First-principles data

Task: estimate the r2SCAN meta-GGA result for FeAsSe [Pmn21].
Answer: ΔE_f -0.23 eV atom⁻¹

Q: What does r2SCAN meta-GGA give for Mn4Co2GaSi [C2]?
A: The ΔE_f is -0.19 eV atom⁻¹.

Task: estimate the r2SCAN+rVV10 result for Li₅Yb₂BiSb₂ [I4mm, tetragonal].
Answer: ΔE_f -0.85 eV atom⁻¹

Task: estimate the r2SCAN+rVV10 result for Na₂BaCdBi₂ [Pmc2₁, orthorhombic].
Answer: ΔE_f -0.67 eV atom⁻¹

Q: What does r2SCAN meta-GGA give for Al₂SiO₄F₂ [Fdd2, orthorhombic]?
A: The ΔE_f is -3.38 eV atom⁻¹.
Experimentally, Al2SiO4F2 (topaz, Pnma) has a formation enthalpy of -3084.5 kJ/mol (298.15 K).

Task: estimate the r2SCAN meta-GGA result for NaLuW₂O₈ [I4̄, tetragonal].
Answer: ΔE_f -2.72 eV atom⁻¹

Q: What does r2SCAN meta-GGA give for Cs4K3PdP2 [Cmcm]?
A: The ΔE_f is -0.27 eV atom⁻¹.

Task: estimate the r2SCAN meta-GGA result for Cu₃MnO₄ [Pmma, orthorhombic].
Answer: ΔE_f -1.15 eV atom⁻¹

Q: What does r2SCAN meta-GGA give for RbNaTe [P4/nmm, tetragonal]?
A: The ΔE_f is -1.21 eV atom⁻¹.

Task: estimate the r2SCAN meta-GGA result for KFe₂S₃ [Cmcm, orthorhombic].
Answer: ΔE_f -0.73 eV atom⁻¹

Q: What does r2SCAN+U give for K₃SrCo₄O₈ [P4̄, tetragonal]?
A: The ΔE_f is -1.59 eV atom⁻¹.

Task: estimate the r2SCAN meta-GGA result for Rh₇Al₆ [R3̄m, rhombohedral].
Answer: ΔE_f -1.02 eV atom⁻¹

Task: estimate the r2SCAN+rVV10 result for GdBe₁₃ [Fm3̄c, cubic].
Answer: ΔE_f -0.19 eV atom⁻¹

Task: estimate the r2SCAN meta-GGA result for CsLi₂Ba₂CaF₉ [P6₃/mmc, hexagonal].
Answer: ΔE_f -3.69 eV atom⁻¹

Task: estimate the r2SCAN meta-GGA result for KIr₂Sb₂ [I4/mmm, tetragonal].
Answer: ΔE_f -0.36 eV atom⁻¹

Q: What does r2SCAN+rVV10 give for Ba₃Sn₂O₅(OH)₄ [P1̄, triclinic]?
A: The ΔE_f is -2.12 eV atom⁻¹.

Q: What does r2SCAN+rVV10 give for NaI·H₂O [Pmma, orthorhombic]?
A: The ΔE_f is -1.23 eV atom⁻¹.

Q: What does r2SCAN meta-GGA give for Y₂CdO₄ [Fd3̄m, cubic]?
A: The ΔE_f is -3.04 eV atom⁻¹.

Q: What does DFT (PBE) give for LiCuFeF₆ [P4₂nm, tetragonal]?
A: The ΔE_f is -2.11 eV atom⁻¹.

Task: estimate the r2SCAN+U result for La₂Mn₃O₆ [P1̄, triclinic].
Answer: ΔE_f -2.62 eV atom⁻¹

Task: estimate the r2SCAN+rVV10 result for CaGaSn [P3m1].
Answer: ΔE_f -0.55 eV atom⁻¹

Task: estimate the r2SCAN meta-GGA result for MgTiNbB₆ [P6̄m2, hexagonal].
Answer: ΔE_f -0.70 eV atom⁻¹

Task: estimate the r2SCAN meta-GGA result for Cu₂CoMnS₄ [I4̄2m, tetragonal].
Answer: ΔE_f -0.45 eV atom⁻¹

Task: estimate the r2SCAN+D4 result for N₂S₅O₃ [P1, triclinic] (without spin polarization).
Answer: ΔE_f -0.16 eV atom⁻¹

Task: estimate the r2SCANh result for Cu3Al2Te4I [I-4m2].
Answer: ΔE_f -0.45 eV atom⁻¹

Task: estimate the r2SCAN meta-GGA result for WSbO₅F [Ima2, orthorhombic].
Answer: ΔE_f -1.96 eV atom⁻¹

Task: estimate the r2SCAN+rVV10 result for AgI [P3₁21, trigonal].
Answer: ΔE_f -0.24 eV atom⁻¹
In the lab, AgI (phase not stated) shows a formation enthalpy of -62.3 kJ/mol (298 K).

Q: What does r2SCAN+rVV10 give for NaBiNi2O6 [P312]?
A: The ΔE_f is -1.15 eV atom⁻¹.

Q: What does r2SCAN+U give for NaMnWCl₆ [R3, rhombohedral]?
A: The ΔE_f is -1.45 eV atom⁻¹.

Task: estimate the r2SCANh result for O3-LiVO₂.
Answer: ΔE_f -2.67 eV atom⁻¹

Task: estimate the r2SCAN+U result for Fe₇O₉F₃ [P1, triclinic].
Answer: ΔE_f -1.86 eV atom⁻¹

Task: estimate the r2SCAN+U result for Bi₂FeO₂F₄ [P2₁/c, monoclinic].
Answer: ΔE_f -2.18 eV atom⁻¹